{"compound": "cubic FeNi(1 0 0) surface", "space_group": "Fd-3m", "method": "DFT (PBEsol)", "surface energy σ [J/m²]": 2.68}
{"compound": "tetragonal NbV5In2", "space_group": "P-4m2", "method": "r2SCAN meta-GGA", "shear modulus μ [GPa]": 50, "Young modulus [GPa]": 132}